Computed values

1. PbO (P4/nmm), 2D slab, 2L: r²SCAN+rVV10 E<sub>vac</sub> − E<sub>CBM</sub> 2.22 eV
2. chalcopyrite CuInSe2 (I-42d), (110) surface, 8.2 Å film: DFT-HSE06 E<sub>vac</sub> − E<sub>CBM</sub> 4.09 eV [observed: CuInSe2 (chalcopyrite, I-42d): electron affinity 4.58 eV (300 K)]
3. Ag<sub>2</sub>ReCl<sub>6</sub> (R-3), 2D slab, 1L: HSE06@PBE E<sub>vac</sub> − E<sub>CBM</sub> 4.79 eV
4. GaInAsSb (P3m1), (11-20) surface, 8.7 Å film: MS2 E<sub>vac</sub> − E<sub>CBM</sub> 3.91 eV
5. ilmenite-type MgSnO3 (R-3), (0001) surface, 18.8 Å film: DFT-PBEsol E<sub>vac</sub> − E<sub>CBM</sub> 3.31 eV
6. Tl2TiF6 (P-3m1), (11-20) surface, 8.8 Å film: DFT-r2SCAN E<sub>vac</sub> − E<sub>CBM</sub> 4.10 eV
7. CdPbSeTe(11-20) surface (R3m), 6.5 Å slab: DFT (LDA) E<sub>vac</sub> − E<sub>CBM</sub> 3.64 eV
8. Ga2Al3Sb5 (Cm), (010) surface, 8.8 Å film: PBE+D3(BJ) E<sub>vac</sub> − E<sub>CBM</sub> 4.02 eV
9. Sc<sub>2</sub>Ge<sub>2</sub>S<sub>5</sub> (P-3m1), 2D slab, 2L: rev-vdW-DF2 E<sub>vac</sub> − E<sub>CBM</sub> 5.19 eV
10. Ca<sub>2</sub>Ge<sub>2</sub>Se<sub>3</sub>Te<sub>3</sub>(010) surface (Cm), 7.2 Å slab: PW91 E<sub>vac</sub> − E<sub>CBM</sub> 4.33 eV
11. SnSb<sub>2</sub>Te<sub>4</sub> (R-3m), 2D slab, 1L: TPSS E<sub>vac</sub> − E<sub>CBM</sub> 4.23 eV
12. Sn4S3Se (Pm), sheet, 1 layer: rev-vdW-DF2 (remark: doubtful) E<sub>vac</sub> − E<sub>CBM</sub> 3.52 eV